First-principles data

amorphous SiO₂ with 4.1×10¹⁴ OH/cm², reaction O-H* + MoO2Cl2 → O-MoO2Cl* + HCl at a full inhibitor layer of (dimethylamino)trimethylsilane (bound by SiMe3(NMe2) + H* → SiC3H9* + C2H7N; 2.8 per nm²), less one molecule per cell,, 1.45 nm² cell, gas at 10 Pa; transition-state theory on optB88-vdW//r2SCAN+rVV10 (remark: not checked against measurements; one patch of a glass that a learned potential made; the slab has a lower form; with estimated vibrations); Arrhenius activation energy of the reaction from the adsorbed state (400 °C) 0.75 eV; log10 of the rate constant of the reaction from the adsorbed state in s⁻¹ (400 °C) 7.6; log10 of the reverse rate constant in s⁻¹ (400 °C) 9.4; Arrhenius activation energy of desorption of the gaseous product (400 °C) 0.33 eV; log10 of the rate constant of desorption of the gaseous product in s⁻¹ (400 °C) 12.5; log10 of the reaction probability per collision (400 °C) -5.6